the reaction MoCl4* → MoCl3* + Cl* on Mo(110) precovered with 5.3 H per nm², 1.12 nm² cell
functional: rev-vdW-DF2
remark: this method missed its lab check on clean surfaces' barriers; the barrier may be too low, as DFT didn't follow the whole path
transition-state energy relative to the gas-phase reactant: -5.43 eV
difference in gas-referenced transition-state energy between the covered and clean surfaces (covered − clean): 0.14 eV

Si2H6(a) → SiH3SiH2(a) + H(a) on the Si-terminated (110) face of Mo3Si
functional: RPBE//rev-vdW-DF2
remark: the barrier may be too low, as DFT didn't follow the whole path
transition-state energy relative to the gas-phase reactant: -0.61 eV

C2H6* dissociation to C2H5* + H* over the hexagonal MoSi2(10-11) surface with Si termination
functional: RPBE//rev-vdW-DF2
transition-state energy relative to the gas-phase reactant: 1.88 eV

SiF3CH3* dissociation to SiF2CH3* + F* at the (0001) surface of ruthenium
functional: RPBE//rev-vdW-DF2
remark: DFT didn't follow the whole path
transition-state energy relative to the gas-phase reactant: 1.17 eV

CH2NH* → CH2* + NH* on the Si-terminated C49-TiSi2(021) surface (a < c < b)
functional: RPBE//rev-vdW-DF2
transition-state energy relative to the gas-phase reactant: -0.23 eV

the reaction ScCl3* → ScCl2* + Cl* on Al/Sc-terminated Al3Sc(111) precovered with 10.3 Sc per nm², 1.16 nm² cell
functional: r2SCAN+rVV10//rev-vdW-DF2
remark: the same calculation in rev-vdW-DF2 missed its lab check on clean surfaces' barriers
transition-state energy relative to the gas-phase reactant: -4.11 eV
difference in gas-referenced transition-state energy between the covered and clean surfaces (covered − clean): -1.72 eV

reaction AlCpI2* → AlI2* + (Cp)* on Al/Co-terminated CoAl(110)
functional: r2SCAN+rVV10//rev-vdW-DF2
remark: the same calculation in rev-vdW-DF2 missed its lab check; the energy of spin polarization is rev-vdW-DF2's; the barrier may be far too high, as the path may not begin at the reactant's lowest pose; only an estimate, as no saddle converged; the slab's lower magnetic state isn't used
transition-state energy relative to the gas-phase reactant: -3.83 eV

elementary step N2H4* → NH2NH* + H* at the Hf/N-terminated (100) surface of HfN
functional: r2SCAN+rVV10//rev-vdW-DF2
remark: the same calculation in rev-vdW-DF2 missed its lab check; the barrier may be too low, as DFT didn't follow the whole path
transition-state energy relative to the gas-phase reactant: -0.95 eV

the reaction CH3C(CH2)OH* → CH2C(CH2)OH* + H* on Cu(111)
functional: RPBE//rev-vdW-DF2
transition-state energy relative to the gas-phase reactant: 1.65 eV

CH3CH2OH* dissociation to CH2CH2OH* + H* on CO/Rh(111) with 9.9 CO species/nm², 1.01 nm² cell
functional: r2SCAN+rVV10//rev-vdW-DF2
remark: the same calculation in rev-vdW-DF2 missed its lab check on clean surfaces' barriers; any barrier to entering the layer is left out; the slab's lower magnetic state isn't used
transition-state energy relative to the gas-phase reactant: -0.16 eV

the reaction SiH2I2* → SiH2I* + I* on Ni-terminated δ-Ni2Si(100) (axes b < a < c)
functional: RPBE//rev-vdW-DF2
remark: it probably has a faster way to split
transition-state energy relative to the gas-phase reactant: -1.08 eV

the reaction SiHF3* → SiHF2* + F* on Si-terminated MnP-type RhSi(011) (axes b < a < c)
functional: RPBE//rev-vdW-DF2
remark: only an estimate, as no saddle converged
transition-state energy relative to the gas-phase reactant: 0.34 eV

BF3* dissociation to BF2* + F* at the (211) surface of iridium
functional: RPBE//rev-vdW-DF2
transition-state energy relative to the gas-phase reactant: 0.63 eV

the reaction Cu(hfac)(vtms)* → Cu(vtms)* + hfac* on Al-terminated θ-CuAl2(001) precovered with 15.9 Al per nm², 1.83 nm² cell, hfac: hexafluoroacetylacetonate, vtms: vinyltrimethylsilane, SiC5H12
functional: RPBE//rev-vdW-DF2
remark: the saddle has no imaginary mode on a rigid slab; the surface itself rearranges; the top lies below the separated reactants or products
transition-state energy relative to the gas-phase reactant: -0.56 eV
difference in gas-referenced transition-state energy between the covered and clean surfaces (covered − clean): 0.59 eV

acetylacetonate ligand transfer to the Al/Ni-terminated NiAl(110) surface (Al(C2H5)2(acac)* → Al(C2H5)2* + acac*), acac: acetylacetonate
functional: RPBE//rev-vdW-DF2
remark: DFT didn't follow the whole path
transition-state energy relative to the gas-phase reactant: 2.31 eV

the reaction Si2Cl6* → 2 SiCl3* on Si-terminated IrSi(011) (axes b < a < c)
functional: RPBE//rev-vdW-DF2
remark: only an estimate, as no saddle converged
transition-state energy relative to the gas-phase reactant: 1.54 eV

SiCl3I(a) → SiCl3(a) + I(a) on the Si-terminated (10-12) face of TaSi2
functional: RPBE//rev-vdW-DF2
transition-state energy relative to the gas-phase reactant: 0.69 eV

the reaction SiH2Cl2* → SiHCl2* + H* on Co/Si-terminated CoSi(100) precovered with 8.5 Cl per nm², 1.17 nm² cell
functional: optB88-vdW//rev-vdW-DF2
remark: the same calculation in rev-vdW-DF2 missed its lab check on clean surfaces' barriers; the surface itself rearranges; getting through the layer probably has a higher barrier; the top lies below the separated reactants or products
transition-state energy relative to the gas-phase reactant: 0.69 eV